[DFT-LDA] ordered Ga0.25Sc0.25Al0.5N (Cm, #8): calculated band gap = 1.87 eV
[optB86b-vdW] Sc2InAlN4 (R-3m): calculated band gap = 1.38 eV
[PET-OMAD-S (machine-learned potential)] C5Zr6 (C2/m, #12): lowest optical phonon at the zone centre (negative if imaginary) = 181.7 cm⁻¹
[r²SCAN+D3(BJ)-ATM+SOC] AcRhH6 (R-3m): hole mass (harmonic mean over directions) = 0.498 m_e